{"formula": "pristine W(110) after an uptake of 7.1 Cl atoms nm⁻²", "case": "recoil ejection of Cl from the surface, topmost Cl, bonded to 3 W atoms of the slab, initial velocity along the outward normal, 0.85 nm² supercell, T = 0 K", "xc": "PBEsol on r2SCAN geometries", "remark": "the same calculation in r2SCAN missed its lab check on differences between elements' cohesive energies", "unrelaxed removal energy of neutral Cl (all atoms fixed) [eV]": 4.32}
{"formula": "antipolar orthorhombic (Pbca) Hf0.5Zr0.5O2 doped with 6.25 cat.% Si", "case": "coherent with the (001) plane of the polar phase at -2% biaxial strain, in its own most stable orientation, one SQS supercell (Hf15Zr15Si2O64)", "xc": "DFT-PBEsol", "remark": "not checked against measurements", "total energy relative to the ferroelectric orthorhombic (Pca2_1) film [meV per formula unit]": -1.7}
{"formula": "gas-phase ion-pair formation e⁻ + SnMe2(NMe2) → SnMe(NMe2)⁺ + CH3⁻ + e⁻", "xc": "PBE0-D3(BJ)//ωB97X-D3(BJ)", "remark": "not checked against measurements", "0 K thermochemical threshold energy [eV]": 8.68}
{"formula": "Ru(0001)-(2×2) with 0.25 ML of O in hcp sites", "case": "I atom (bonded to Si) of intact adsorbed SiH2I2, coverage = 0.99/nm2", "xc": "r2SCAN on r2SCAN+rVV10 geometries", "remark": "at best metastable, as a reacted form is lower; a charge-transfer final state, so the main line may lie higher", "Bader charge of I with the core hole (hole charge included) [e]": 0.03, "adsorbate Bader electron gain in the core-hole state (overstates charge transfer)": 0.59}
{"formula": "HF2⁻ attack on a Si(OH)F2-OSiH3 cluster representing SiO2 with Si–O bond rupture in aqueous medium", "case": "1 M etchant, 2 more waters treated explicitly, associative channel", "xc": "r2SCAN-D4/SMD//B3LYP-D4", "remark": "this method missed its lab check", "Gibbs free energy of the reactant complex relative to the separated reactants at 25 °C [kJ/mol]": 5.8, "first transition-state free energy referenced to the reactants at infinite separation (silicon–fluorine bond formation, 25 °C) [kJ/mol]": 14.8, "relative free energy ΔG of the adduct IM1 at 25 °C (separated reactants taken as zero) [kJ/mol]": -8.5, "TS2 free energy at 25 °C referenced to infinitely separated reactants (Si-F bond forming, 3 H transfers) [kJ/mol]": 20.1, "ΔG of the second intermediate vs. separated reactants (adduct, 25 °C) [kJ/mol]": -26.6, "free energy of the third transition state (3 hydrogen transfers) relative to the isolated reactants at 25 °C [kJ/mol]": 1.0}
{"formula": "amorphous SiO2 with 4.1 OH per nm²", "case": "F atom (bonded to Si of the surface) of reacted BF3 (split into BF2 (on O) and F (on Si)), coverage 0.69 per nm²", "xc": "PBEsol ΔSCF on r2SCAN+rVV10 geometries", "remark": "not checked against measurements; one small patch, and a learned potential made the glass; the surface is metastable, as it has a lower form; other products may be lower", "F 1s binding energy shift relative to F bonded to B in gas-phase BF3 [eV]": -1.61}
{"formula": "TiNI3* → TiNI2* + I* on N/Ti-terminated TiN(100)", "xc": "rev-vdW-DF2", "d(Ti–I) at the transition state for the bond being cleaved [angstrom]": 4.34, "magnitude of the imaginary frequency at the transition state in the rigid-slab approximation [1/cm]": 5, "net Bader charge on the adsorbate in the activated complex [e]": -1.16, "ZPE(TS) − ZPE(reactant state) [eV]": 0.00}
{"formula": "bare anatase TiO2(101)", "case": "ordered monolayer of the carboxylic acid C12H24O2 (R-COOH → RCOO* + H*, R = undecyl, H* on a surface anion), 2.58 molecules per nm², 1 per cell", "xc": "rev-vdW-DF2", "number of gauche defects in the tails [per cell]": 0, "mean number of surface anchoring bonds [per molecule]": 2, "average length of the bonds between the molecule's oxygen and surface titanium [angstrom]": 2.07}
{"formula": "a free-standing (001) film of 4 cation layers cut from tetragonal (P42/nmc) Hf0.5Zr0.5O2", "case": "indexed on a 3.6 × 3.6 × 5.2 Å cell, Hf and Zr in alternate planes, bare", "xc": "r2SCAN+rVV10", "remark": "not checked against measurements; it may have no barrier to the lower form; only metastable; the k-mesh can miss a band edge", "ionization energy averaged over both surfaces [eV]": 7.61, "E_vac − E_CBM averaged over both faces [eV]": 3.51, "calculated energy band gap (counting any surface states) [eV]": 4.1}
{"formula": "underdense amorphous InGaZnO4 of density 5.53 g/cm³", "case": "O vacancy holding one H (charge 0; as H on metal; the missing O was bonded to 3 In and 1 Ga; nearest metals Ga at 1.9 Å, In at 2.6 Å, In at 2.6 Å, In at 3.2 Å and Ga at 3.2 Å)", "xc": "DFT-r2SCAN", "remark": "not checked against measurements; a learned potential made the glass; this form is never the stable one in HSE06", "standard deviation of the full EPR spectrum due to In, Ga and H hyperfine splittings [mT]": 461.3, "RMS field spread σ_B of the whole In, Ga and H EPR hyperfine pattern about its center of gravity (largest single-nucleus contribution excluded) [mT]": 5.1, "participation ratio P of the spin distribution (~170-atom cell, whole cell = 1)": 0.041}
{"formula": "gas-phase reaction TeH(OtBu) → Te + tBuOH", "xc": "r2SCAN-D4//PBE0-D3(BJ)", "remark": "not checked against measurements; spin-orbit coupling is treated only roughly", "ΔH_298K for the reaction [kJ/mol]": 46.8}
{"formula": "dissociation of adsorbed Rh(CH3C(O)CHC(CH2)O)(acac) into Rh(acac)* and CH3C(O)CHC(CH2)O* on Rh(211)", "case": "acac: acetylacetonate", "xc": "optB88-vdW//rev-vdW-DF2", "remark": "this method puts whole depositions too far uphill", "energy of reaction with all species adsorbed separately [eV]": -0.18}
{"formula": "SiMe3(OEt) adsorbed on Si(100)-(2×1), with one OH and one H on each dimer, and every OH on the same side of the row", "case": "coverage 0.85 per nm², intact", "xc": "r2SCAN+rVV10", "remark": "not checked against measurements", "adsorption energy E_ads (negative = exothermic) [eV]": -0.74}
{"formula": "tetragonal (P42/nmc) Hf0.5Zr0.5O2 with Y on 6.25% of the cation sites, compensating vacancies on 1.56% of the O sites and uncompensated vacancies on 1.56% of the O sites", "case": "stress-free, one quasi-random Hf15Zr15Y2O62 cell", "xc": "r2SCAN+rVV10", "remark": "not checked against measurements", "calculated energy band gap (counting any defect levels) [eV]": 1.6}
{"formula": "orthorhombic hafnium oxide (HfO2)", "sg": "Pca21, #29", "case": "Hf-site Al (AlHf), charge +1, spin 1, about C1 symmetry, nucleus: O with 1 Al at 1.95 Å and 2 Hf at 2.05 to 2.20 Å, 2.42 Å from the atom with the most spin", "xc": "DFT-HSE06", "remark": "a lower, rearranged state exists; the electron may be partly the host's own", "p contribution to the site's PAW-sphere spin magnetisation [electrons]": 0.137}
{"formula": "Ti_1 on clean GaN(10-10)", "case": "non-reacted adsorption configuration", "xc": "HSE06+D3(BJ)//r2SCAN+rVV10", "remark": "the same calculation in r2SCAN+rVV10 missed its lab check", "adatom binding energy E_b, free-atom reference (positive = bound) [eV]": 4.14}
{"formula": "HfO2:(Gd,Ta) in the polar Pca2₁ phase, on 6.25% and 6.25% of cation sites respectively", "case": "fully relaxed, single Hf28Gd2Ta2O64 SQS", "xc": "r2SCAN+rVV10", "mean net Bader charge of Gd [e]": 2.21, "mean net Bader charge of Hf [e]": 2.73, "mean net Bader charge of Ta [e]": 3.04, "mean net Bader charge of O [e]": -1.36}
{"formula": "gas-phase reaction GeCl2(SMe2) → GeCl2 + Me2S", "xc": "a collision-limit estimate on r2SCAN-D4//PBE0-D3(BJ)", "remark": "not checked against measurements", "log10 of an upper bound on the high-pressure rate constant in s⁻¹ at 200 °C": 8.4, "log10 of an upper bound on the high-pressure rate constant in s⁻¹ at 300 °C": 10.0, "log10 of an upper bound on the high-pressure rate constant in s⁻¹ at 400 °C": 11.2}
{"formula": "zinc blende aluminum arsenide", "case": "As-site Te (TeAs)", "xc": "DD-RSH-CAM", "shortest Te–Al bond length, q = +1 [angstrom]": 2.66, "Te off-site displacement, q = +1 [angstrom]": 0.01}
{"formula": "elementary step CH2C* + * → CH2* + C* on Mo(111)", "xc": "rev-vdW-DF2", "remark": "not checked against measurements", "energy of reaction with all species adsorbed separately [eV]": 0.28}
{"formula": "gas-phase dissociative electron attachment e⁻ + TiMeF3 → TiF3 + CH3⁻", "xc": "CCSD(T)//ωB97X-D3(BJ)", "remark": "not checked against measurements", "0 K thermochemical threshold energy [eV]": 2.46}
{"formula": "adsorbed CH2NH2 on Al/Co-terminated CoAl(110)", "xc": "rev-vdW-DF2", "remark": "this method missed its lab check", "formation energy w.r.t. CH4(g) + NH3(g) + H2(g) [eV]": 0.46}
{"formula": "an isolated pair of neutral Cs and La atoms", "case": "lowest electronic state found, spin-unrestricted", "xc": "scalar-relativistic r2SCAN", "net number of unpaired electrons at 3 Å": 4}
{"formula": "gaseous ZrI3⁻", "case": "triplet, anion of: zirconium triiodide", "xc": "r2SCAN-D4//ωB97X-D3(BJ)", "remark": "the singlet is spin-contaminated, so the true gap may differ much; a ground state's spin is unsure", "singlet–triplet electronic energy gap (E_S − E_T) [eV]": 0.16}